DFT results

Q: What does r²SCAN give for diffusion of the Co vacancy along the coincidence interface of B20 CoSi(001) with TiN(001) (matched at 4:9 surface cells, rotated by 0°, TiN strained by -2.4% and -2.4%) (remark: this method missed its lab check; an idealized interface; the host has moments that may be an artifact; not relaxed in its magnetic state; the interface was relaxed in a higher electronic state)?
A: The segregation energy from the same defect in bulk CoSi (negative if bound) is -0.15 eV.

Q: What does RPBE+D4 give for diffusion of the Si vacancy along the coincidence interface of B20 CoSi(001) with two sheets of graphene (matched at 4:15 surface cells, rotated by 15°, graphene strained by 0.8% and -3%) (remark: the same calculation in r2SCAN missed its lab check; an idealized interface; the defect probably lies lower away from the interface; not relaxed in its magnetic state; its dispersion energy is unsure; the interface was relaxed in a higher electronic state)?
A: The segregation energy from the same defect in bulk CoSi (negative if bound) is -0.78 eV.